First-principles data

an interstitial O2 molecule in amorphous In-Ga-Zn oxide (In:Ga:Zn = 5:1:6) by DFT-HSE06 (remark: a learned potential made the glass; not checked against measurements, and a related check on crystals missed) → standard deviation over sites beside voids of the effective correlation energy U 0.34 eV
4H polytype of SrCeO$_3$, stress-free, space group P31c by r²SCAN+rVV10 (remark: not checked against measurements; the 4H hexagonal cell is probably only metastable; the 4H hexagonal cell's phonons weren't tested) → smallest of the lattice parameters a, b and c 6.147 Å, second-longest unit-cell edge 6.147 Å, max(a, b, c) 10.749 Å, cell volume per formula unit 87.94 Å³, Δr$_{max}$ from ideal atomic positions 1.28 Å
an isolated pair of neutral Li and Tc atoms, lowest electronic state found, head-on collision, by centre-of-mass energy by scalar-relativistic PBE0 (remark: not checked against measurements) → r$_{min}$ at 1 eV 1.720 Å, r$_{min}$ at 3 eV 1.478 Å, r$_{min}$ at 10 eV 1.188 Å, r$_{min}$ at 30 eV 0.955 Å, r$_{min}$ at 100 eV 0.705 Å, r$_{min}$ at 300 eV 0.4993 Å
Rh adatom on a free-standing 1H-MoTe$_2$ monolayer containing a single top-layer Te vacancy, at the transition state for passing through by r²SCAN+rVV10 → deformation energy of the sheet 2.42 eV
NH$_2$/NH-terminated β-Si$_3$N$_4$(0001) (6.0 NH$_2$ nm⁻², 6.0 NH nm⁻²), reaction N-H* + GaMe3 → N-GaMe2* + CH4 (first ligand exchange), 1.50 nm² cell by transition-state theory on RPBE//r²SCAN+rVV10 (remark: r2SCAN+rVV10 missed its lab check on barriers) → log10 r (r in s⁻¹ per free site), from the gas phase at 1 Torr and 100 °C -17.8, log10 r (r in s⁻¹ per free site), from the gas phase at 1 Torr and 200 °C -14.2, log10 r (r in s⁻¹ per free site), from the gas phase at 1 Torr and 300 °C -11.9, log10 r (r in s⁻¹ per free site), from the gas phase at 1 Torr and 400 °C -10.2
amorphous In-Ga oxide (In:Ga = 1:2), O atom (bonded to 1 In and 2 Ga at 1.80 to 2.11 Å), defect-free, quenched sample 2 by r²SCAN with semicore states (remark: such values missed their lab check; a learned potential made the glass) → C_Q (e²qQ/h) of ¹⁷O -4.22 MHz
Ta(NH)Br$_5$*-to-Ta(HBr)NBr$_4$* step on an ε-TaN(10$\bar{1}$1) slab terminated by N atoms by harmonic transition-state theory on r²SCAN+rVV10//rev-vdW-DF2 (remark: the same calculation in rev-vdW-DF2 missed its lab check on barriers; only an estimate, as no saddle converged) → log10 of the rate constant of the forward reaction in s⁻¹ at 200 °C 2.9, log10 of the rate constant of the forward reaction in s⁻¹ at 300 °C 5.0, log10 of the rate constant of the forward reaction in s⁻¹ at 400 °C 6.4, log10(k$_{rev}$/s⁻¹) at 300 °C 11.7
zincblende SiGe, migration of the cobalt interstitial, an ordered alloy, path: the lowest for long-range travel, charge +1 by DFT-r2SCAN (remark: a rival form or path lies close; not checked against measurements) → lowest eigenvalue of the saddle-point elastic dipole tensor relative to the orientation-averaged ground state (positive for lattice expansion) 1.3 eV, intermediate principal value of the saddle-point elastic dipole tensor relative to the orientation-averaged ground state (positive = expansive) 1.5 eV, largest principal value of the saddle-point elastic dipole tensor relative to the orientationally averaged ground-state dipole tensor (positive for lattice expansion) 3.5 eV